Computed values

| Formula | Space group | Functional | Theoretical band gap [eV] |
|---|---|---|---|
| K₃Ba₂TcO₆ | C2/m, no. 12 | HSE06 | 1.65 |